Computed values

We ran DFT (PBEsol) on N4 Pb1 Si1 Zn2 in Pm and found that its polycrystalline shear modulus in the Voigt-Reuss-Hill approximation is 54.37 GPa, its Young's modulus (Voigt–Reuss–Hill average) is 141.7 GPa, its Poisson's ratio (Hill) is 0.303, its isotropic aggregate VP is 5.246 km/s, its aggregate shear-wave velocity VS is 2.790 km/s and its Debye temperature from elastic constants is 399.5 K.
We ran DFT (PBEsol) on Cu2ZrS3 in C2/m and found that its polycrystalline shear modulus in the Voigt-Reuss-Hill approximation is 23.94 GPa, its Young's modulus (Voigt–Reuss–Hill average) is 63.52 GPa, its Poisson's ratio (Hill) is 0.326, its isotropic aggregate VP is 4.389 km/s, its aggregate shear-wave velocity VS is 2.228 km/s and its Debye temperature from elastic constants is 283.4 K.
When C1 Ge3 Si6 in Cm is calculated with MACE-MPA-0 (machine-learned potential), the polycrystalline shear modulus in the Voigt-Reuss-Hill approximation is 41.77 GPa, the Young's modulus (Voigt–Reuss–Hill average) is 106.0 GPa, the Poisson's ratio (Hill) is 0.269, the calculated Vickers hardness (empirical relation) is 6.307 GPa, the isotropic aggregate VP is 6.154 km/s and the aggregate shear-wave velocity VS is 3.458 km/s.
We ran MACE-MPA-0 (machine-learned potential) on Ti2NiAl8 in P4/mmm and found that its polycrystalline shear modulus in the Voigt-Reuss-Hill approximation is 69.15 GPa, its Young's modulus (Voigt–Reuss–Hill average) is 172.8 GPa, its single-crystal elastic constant C11 is 192.8 GPa, its single-crystal elastic constant C12 is 65.04 GPa, its single-crystal elastic constant C13 is 79.85 GPa and its single-crystal elastic constant C33 is 198.9 GPa.
We ran SevenNet-l3i5 (machine-learned potential) on Ba2 Nb1 O6 Tl1 in Fm-3m and found that its polycrystalline shear modulus in the Voigt-Reuss-Hill approximation is 52.56 GPa, its Young's modulus (Voigt–Reuss–Hill average) is 137.2 GPa, its single-crystal elastic constant C11 is 189.1 GPa, its single-crystal elastic constant C12 is 81.70 GPa, its single-crystal elastic constant C44 is 51.83 GPa and its Poisson's ratio (Hill) is 0.305.
When Br2 Cl2 Li2 Zn1 in Cmmm is calculated with DFT (PBEsol), the polycrystalline shear modulus in the Voigt-Reuss-Hill approximation is 14.46 GPa, the Young's modulus (Voigt–Reuss–Hill average) is 36.78 GPa, the Poisson's ratio (Hill) is 0.272, the isotropic aggregate VP is 3.571 km/s and the aggregate shear-wave velocity VS is 1.999 km/s.
We ran MACE-MPA-0 (machine-learned potential) on half-Heusler NbIrGe and found that its polycrystalline shear modulus in the Voigt-Reuss-Hill approximation is 57.45 GPa, its Young's modulus (Voigt–Reuss–Hill average) is 156.0 GPa, its single-crystal elastic constant C11 is 244.5 GPa, its single-crystal elastic constant C12 is 151.3 GPa, its single-crystal elastic constant C44 is 66.07 GPa and its Poisson's ratio (Hill) is 0.357.
We ran PET-MAD-S 1.6 (machine-learned potential) on Ag2 Ba1 F8 Ti1 in P2/m and found that its polycrystalline shear modulus in the Voigt-Reuss-Hill approximation is 13.28 GPa, its Young's modulus (Voigt–Reuss–Hill average) is 35.67 GPa, its Poisson's ratio (Hill) is 0.343, its isotropic aggregate VP is 3.389 km/s, its aggregate shear-wave velocity VS is 1.657 km/s and its Debye temperature from elastic constants is 220.8 K.